Simulation summary

Within DFT-HSE06, orthorhombic (oIII, Pca2_1) Hf₀.₂₅Zr₀.₇₅O₂ with 4.69% of its oxygen sites left vacant without charge compensation (stress-free, one quasi-random Zr24Hf8O61 cell) (remark: not checked against measurements) is found to have a bulk modulus (Voigt–Reuss–Hill average) of 201 GPa and a Hill-averaged shear modulus of 107 GPa.

A C atom (bonded to 3 H and C; one of 2 alike) of intact adsorbed iPrOH on a-Al₂O₃ (7.2 OH/nm²) (coverage 0.90 per nm²) was studied in r2SCAN on r2SCAN+rVV10 geometries (remark: one small patch, and a learned potential made the glass; the surface is metastable, as it has a lower form), where its C Bader charge (ground state) equals -0.01 e, its Bader charge on core-ionised C, counting the hole's positive charge equals -1.12 e, its Bader electrons gained by the adsorbate upon core-hole creation (overestimates the charge transfer) equals 0.07 and its max–min spread in initial-state C 1s chemical shifts among like atoms equals 0.27 eV.

Within DFT (LDA), antipolar orthorhombic (Pbca) HfO2 with Mg on 3.12% of the cation sites and compensating vacancies on 1.56% of the O sites (clamped to the polar phase's (001) plane at 0% biaxial strain, in its own lowest orientation, one quasi-random Hf31MgO63 cell) (remark: not checked against measurements) is found to have a smallest of the three pseudocubic lattice parameters of 4.975 Å, a pseudocubic lattice parameter bpc, with apc ≤ bpc ≤ cpc of 5.001 Å and a largest of the three pseudocubic cell lengths of 5.174 Å.

Within RPBE//rev-vdW-DF2, CH₃OH* → CH₃O* + H* on Ru(10-11) (remark: not checked against measurements) is found to have a ΔEr (each adsorbed species calculated separately) of -0.69 eV.